Within r²SCAN, Ra$_2$BaZrO$_5$ in No. 99 is found to have a theoretical density of 7.42 g cm⁻³, an energy relative to competing phases of 14 meV atom⁻¹ and a cohesive energy of 5.90 eV per atom.
Within GGA-PBE, CsKSi$_2$H$_6$ in No. 166 is found to have a theoretical density of 1.79 g cm⁻³, an energy relative to competing phases of 17 meV atom⁻¹ and a cohesive energy of 2.56 eV per atom.